Calculated properties

Formula & Space group & System & Method & Remark & Result \\
\hline
GaN(0001) with every outermost Ga singly capped (NH₂:NH₃ = 3:1), after adsorptive uptake of 1.9 HCl nm⁻² & - & 1.05 nm² cell & HSE06//r2SCAN+rVV10 & a rebuilt layer, which a real surface needn't reach; the polar slab has an unscreened field & highest occupied level of the slab's upper half (relative to vacuum) -6.50 eV; lowest unoccupied level of the slab's upper half (relative to vacuum) -2.30 eV \\
polar Pca2₁ phase of HfO₂ with 6.25 cat.% Mg and compensating vacancies on 3.12% of O sites & - & clamped to the polar phase's (111) plane at +2% biaxial strain, in its own lowest orientation, one quasi-random Hf30Mg2O62 cell & r2SCAN meta-GGA & not checked against measurements & energy relative to the polar Pca21 film 0.5 meV per formula unit \\
the gas-phase oxidative addition Ru(CH3)Cp(CO) + CH3CH2I → Ru(C2H5)(CH3)CpI(CO) & - & - & PBE0-D3(BJ)//ωB97X-D3(BJ) & the same calculation in ωB97M-V missed its lab check on transition metals' reaction enthalpies & reaction enthalpy at 298 K -101.6 kJ/mol \\
the aqueous cleavage of the Si-O bond of SiF-O at a corner of the cube Si8O12, whose other corners bear H (a cluster model of SiO2) by HF & - & 3 further explicit waters, etchant at 1 mol/L, associative path & ωB97M-V/SMD//B3LYP-D4 & this method missed its lab check & electronic energy of the product complex relative to the separated reactants -27.3 kJ/mol \\
amorphous Ga-Zn oxide (Ga:Zn = 1:5) & - & O atom (bonded to 1 Ga and 2 Zn at 1.83 to 1.96 Å), defect-free, quenched sample 5 & r2SCAN meta-GGA & such values missed their lab check; a learned potential made the glass & quadrupole coupling C_Q of ¹⁷O 4.72 MHz; field-gradient asymmetry η 0.54 \\
ordered GeSe₀.₂₅S₀.₇₅ & No. 2 & substitutional As impurity at the Ge site (As(Ge)), an ordered alloy, on the 2i site with 2 S + 1 Se neighbours at a mean 2.47 Å & HSE06 hybrid DFT & this method missed its lab check & transition level above valence band (+1/-1) 1.05 eV; transition level below conduction band (+1/-1) 0.58 eV \\
zinc-blende GaAs & F-43m & Ta on Ga's site, charge +1, spin 1/2, about D2d symmetry, nucleus: Ga with 4 As at 2.45 to 2.50 Å, 4.04 Å from the atom with the most spin, mean of 4 alike & r2SCAN on HSE06 geometries & the isotropic part lacks core polarization; in a test radical the isotropic part was over 25% off the all-electron value & isotropic ⁶⁹Ga hyperfine coupling a 5.28 MHz; axial ⁶⁹Ga hyperfine coupling b (A∥ = a + 2b) -0.77 MHz \\
Cl substituting for Co at the coincidence interface of B20 CoSi(001) with TiN(001) & - & one solute atom per 0.77 nm², matched at 4:9 surface cells, rotated by 0°, TiN strained by -2.4% and -2.4% & GGA-PBEsol & the same calculation in r2SCAN missed its lab check; an idealized interface, with no sites tried inside the TiN; the interface was relaxed in a higher electronic state & Rice-Wang change in the work of separation per solute atom (negative if embrittling) (solute on the TiN fracture surface) -3.44 eV \\
amorphous GaZnO_x (Ga/Zn = 5/1) & - & Ga atom (with a share of the trapped electrons; neighbours O at 1.85, 1.90 and 1.95 Å; nearest metal Ga at 2.39 Å; 1.49 Å from the defect) at an O vacancy (charge 0; the missing O was bonded to 3 Ga; nearest metals Ga at 1.5 Å, Ga at 1.6 Å, Ga at 2.8 Å, Ga at 3.1 Å and Ga at 3.7 Å) & r2SCAN meta-GGA & such values missed their lab check; a learned potential made the glass & quadrupole coupling C_Q of ⁷¹Ga -28.4 MHz; field-gradient asymmetry η 0.60 \\
amorphous SiO₂ surface model (OH coverage = 4.1 nm⁻²) & - & band of the Si-O stretch of OH bonded to Si (mixed with the Si-O stretch of O bonded to Ru and Si; the higher in wavenumber of 2 such; one mode per cell) at the reacting site after the step O-H* + O-Ru(EtCp)* → (O)2Ru* + EtCpH (earlier: Ru(EtCp)(dmpd) binds at O-H and loses dmpd as Hdmpd; dmpd = 2,4-dimethylpentadienyl), 1.5 nm² cell & GGA-PBEsol & not checked against measurements; one small patch, and a learned potential made the glass; the product may have lower forms & infrared intensity (per cell, field normal to the surface) 0.2 km/mol \\
SiCl3CH3 adsorbed on Co/Si-terminated CoSi2(110) & - & - & rev-vdW-DF2 & this method missed its lab check on binding energies & harmonic free energy of adsorption at 10 Pa (200 °C) 0.74 eV; harmonic free energy of adsorption at 10 Pa (300 °C) 0.98 eV; harmonic free energy of adsorption at 10 Pa (400 °C) 1.22 eV \\
ordered Hf₀.₅Zr₀.₅O₂ & No. 7 & Si-N pair (Si(Hf)–N(O)), polar orthorhombic phase, Hf and Zr in alternate (001) planes, charge 0, spin 1/2, on the O site with 2 Hf and 1 Zr at a mean 2.11 Å, about C1 symmetry, nucleus: O with 2 Zr at 2.01 to 2.15 Å and 1 Hf at 2.17 Å, 2.91 Å from the atom with the most spin & DD-PBE0 on HSE06 geometries & this charge is never the stable one; the sign means little, as η is near 1 & quadrupole coupling eQVzz/h of ¹⁷O 1.68 MHz \\
zinc-blende SiGe & F-43m & P on Ge's site next to P on Si's site, an ordered alloy, charge +1, spin 1/2, about C3v symmetry, nucleus: Ge with 4 Si at 2.40 Å, 5.98 Å from the atom with the most spin, mean of 3 alike & r2SCAN on HSE06 geometries & the isotropic part lacks core polarization & isotropic ⁷³Ge hyperfine coupling a -8.66 MHz; axial ⁷³Ge hyperfine coupling b (A∥ = a + 2b) -0.53 MHz \\
wurtzite AlN & P63mc & Y on Al's site next to interstitial H, charge 0, spin 1/2, about Cs symmetry, nucleus: Al with 4 N at 1.85 to 1.93 Å and 1 H at 2.00 Å, 2.0 Å from the atom with the most spin, mean of 2 alike & r2SCAN on HSE06 geometries & this charge is never the stable one; the isotropic part lacks core polarization & isotropic ²⁷Al hyperfine coupling a -7.26 MHz; axial ²⁷Al hyperfine coupling b (A∥ = a + 2b) 0.64 MHz \\
amorphous form of In₂O₃ & - & O atom (bonded to 3 In; to 4 In without the defect; 3.34 Å from the defect) at an O vacancy with one H 2.6 Å away (charge -1; as H on metal; the missing O was bonded to 4 In; the metals nearest to the vacant site are In at 1.8 Å, In at 2.1 Å, In at 2.3 Å, In at 3.0 Å and In at 3.9 Å) & r2SCAN meta-GGA & such values missed their lab check; a learned potential made the glass; it may ionize in a larger cell; metals trap two of the electrons, and in HSE06 such forms are almost never as stable as charge +1 & quadrupole coupling C_Q of ¹⁷O -2.07 MHz; field-gradient asymmetry η 0.82 \\
germanium & - & N–vacancy pair (v(Ge)–N(Ge)), at the measured lattice, charge -2, spin 1/2, about Cs symmetry, nucleus: Ge with 4 Ge at 2.46 to 2.53 Å, 2.53 Å from the atom with the most spin, mean of 2 alike & PBEsol on HSE06 geometries & probably depends on the cell's size; sensitive to the k-mesh; the isotropic part lacks core polarization & isotropic ⁷³Ge hyperfine coupling a -22.7 MHz; axial ⁷³Ge hyperfine coupling b (A∥ = a + 2b) -2.79 MHz \\
IGZO & No. 10 & Zn-Sn pair (Zn(Ga)–Sn(In)), with its cations ordered, on the In site with 6 O neighbours at a mean 2.19 Å, net spin 1 μB at charge +1 and 0 μB at charge 0 & DD-r2SCAN & - & transition level above valence band (+1/0) 1.02 eV; transition level below conduction band (+1/0) 3.07 eV \\
O-deficient site (V_O) with added F close to the a-ZrO₂/a-Al₂O₃ interface & - & 1.9 Å into the amorphous Al2O3 from interface 1 & r2SCAN meta-GGA & one site in one model; a lower structure may be missing; not checked against measurements & binding energy (positive if bound) relative to interstitial F 5.5 Å into the amorphous Al2O3 (Fermi level at the VBM of amorphous ZrO2) 1.12 eV; binding energy (positive if bound) relative to interstitial F 5.5 Å into the amorphous Al2O3 (Fermi level at mid-gap of amorphous ZrO2) 1.12 eV \\
gas-phase dissociation CrO2(OiPr)2 → CrO(OiPr)2 + O & - & - & r2SCAN-D4//ωB97X-D3(BJ) & not checked against measurements; the double hybrid and the other functionals disagree & bond dissociation energy at 0 K 5.33 eV \\
the reaction NH3* → NH2* + H* on Al-terminated Ni2Al3(10-11) & - & - & harmonic transition-state theory on optB88-vdW//rev-vdW-DF2 & the same calculation in rev-vdW-DF2 missed its lab check on barriers & log10 of the forward rate constant in s⁻¹ (200 °C) 6.0; log10 of the forward rate constant in s⁻¹ (300 °C) 7.1; log10 of the forward rate constant in s⁻¹ (400 °C) 7.9; log10 of the backward rate constant in s⁻¹ (300 °C, per site at unit coverages) -2.2; log10 of the reaction probability per collision from the gas (300 °C) 0.0 \\
otherwise clean GaSb(110) & - & reaction PH2* → PH* + H* (decomposition of an adsorbed fragment; the group's H moves to a surface Sb atom that is three or more bonds from its site, and its P atom bonds to a surface Ga atom that is two bonds from its site) at two bonded surface atoms (Ga-PH2 and Sb-H), 1.58 nm² cell & rev-vdW-DF2//r2SCAN+rVV10 & not checked against measurements; the surface rearranged as it relaxed & reaction energy 1.39 eV; reaction energy (to the product, at the best site found) 0.66 eV \\
reaction Rh(C2H4)2(Cp)* + O* → Rh(cyclo[CCHCHCHCH])(C2H4)2* + OH* on Rh(100) & - & - & harmonic transition-state theory on r2SCAN+rVV10//rev-vdW-DF2 & the same calculation in rev-vdW-DF2 missed its lab check on barriers; an adsorbate's ring lies on the surface, and has nearly left its metal & log10 of the forward rate constant in s⁻¹ (200 °C, per site at unit coverages) 0.9; log10 of the forward rate constant in s⁻¹ (300 °C, per site at unit coverages) 2.8; log10 of the forward rate constant in s⁻¹ (400 °C, per site at unit coverages) 4.2; log10 of the backward rate constant in s⁻¹ (300 °C, per site at unit coverages) -2.0 \\
BaF2(111) & - & reaction Ba* + TMEDA(g) → Ba(TMEDA)* (TMEDA = tetramethylethylenediamine) at a top Ba atom (originally bonded to 7 F), 1.48 nm² cell & HSE06-D3(BJ)//r2SCAN+rVV10 & not checked against measurements & reaction energy of the ligand's uptake -1.08 eV \\
Ru on Hf's site in a stack of amorphous HfO2 between Ru(0001) electrodes & - & 8.5 Å from the electrode's outer plane at interface 1, in the amorphous HfO2, at a site bonded to 7 O, 10.5×10¹³ per cm² & r2SCAN meta-GGA & one site in one model; includes a wider rearrangement of the stack; not checked against measurements & formation energy at the electrode's Fermi level (against hcp Ru and hcp Hf) 7.83 eV \\
alpha-alumina & No. 167 & Si-Si pair (Si(Al)–Si(Al)), charge -1, spin 1/2, about C3 symmetry, nucleus: Si with 3 O at 1.63 Å and 1 Si at 2.15 Å, part of the defect, 2.15 Å from the atom with the most spin & r2SCAN on HSE06 geometries & this charge is never the stable one; the isotropic part lacks core polarization & isotropic ²⁹Si hyperfine coupling a -5.56 MHz; axial ²⁹Si hyperfine coupling b (A∥ = a + 2b) -1.09 MHz \\
amorphous Al₂SiO₅ with one added Co atom & - & charge 0, mean over cells' lowest sites & r2SCAN meta-GGA & a learned potential made the glass & Bader charge of Co 0.21 e; net spin moment 1 μB \\
reaction CH3OH* → CH3* + OH* on Ir(211) precovered with 1.6 hfac per nm² & - & 1.82 nm² cell, hfac: hexafluoroacetylacetonate & harmonic transition-state theory on RPBE//rev-vdW-DF2 & - & log10 of the forward rate constant in s⁻¹ (200 °C) -3.8; log10 of the forward rate constant in s⁻¹ (300 °C) -0.7; log10 of the forward rate constant in s⁻¹ (400 °C) 1.5; log10 of the backward rate constant in s⁻¹ (300 °C, per site at unit coverages) -6.1 \\
single In interstitial in amorphous SiOₓ, x = 1.75 & - & mean over cells' lowest sites & r2SCAN+rVV10 on r2SCAN geometries & not checked against measurements; the glass is a bond-switching model; a charge between them is left out, as it didn't stay on the guest & transition level above valence band (+3/+1) 0.06 eV \\
a shorted capacitor of polar (Pca21) Hf0.5Zr0.5O2 (001) between W(110) electrodes & - & 8 cation planes thick, ordered alloy, bcc W strained to fit the film, abrupt single-domain model, polarization counted from cubic fluorite, with Ta in place of the metal of the electrode's first plane at its top interface, polarized away from the top interface & PBEsol on r2SCAN+rVV10 geometries & the same calculation in HSE06 missed its lab check & electron barrier (interface that the polarization points away from) 1.14 eV; electron barrier (interface that the polarization points toward) 1.74 eV; hole barrier (interface that the polarization points away from) 2.91 eV; hole barrier (interface that the polarization points toward) 2.32 eV \\
am-Ta₂O₅ with a surface OH concentration of 4.7 per nm² & - & N atom (in C6H18N3Zr; bonded to 2 C and Zr; accepting an H bond from O; one of 3 alike) of the adsorbed product of the step O-H* + Zr(NMe2)4 → O-Zr(NMe2)3* + HNMe2, coverage 0.79 per nm² & PBEsol ΔSCF on r2SCAN+rVV10 geometries & not checked against measurements; one small patch, and a learned potential made the glass; the surface is metastable, as it has a lower form; the product may have lower forms & core-level N 1s binding-energy shift (relative to N bonded to 2 C and Zr in gaseous Zr(NMe2)4) -0.30 eV \\
tantalum disilicide & No. 180 & substitutional Be impurity at the Si site (Be(Si)), rich limits set by the pure elements or spontaneous vacancies, ignoring other compounds & PBEsol on r2SCAN geometries & not checked against measurements & solution energy (Ta-rich, Be from bulk Be) -0.23 eV; solution energy (Si-rich, Be from bulk Be) 0.65 eV \\
OH⁻-mediated Si–Si scission of Si(OH)₃-Si(SiH₃)(GeH₃)₂ (a cluster representing SiGe) in aqueous medium & - & 3 further explicit waters, etchant at 1 mol/L, associative path & ωB97M-V/SMD//B3LYP-D4 & this method missed its lab check; the change with temperature is unreliable & Gibbs energy barrier at 80 °C (largest rise from the reactants or any minimum reached first) 53.2 kJ/mol; log10 of the Eyring rate per bond in s⁻¹ (80 °C, 1 mol/L of etchant) 5.0 \\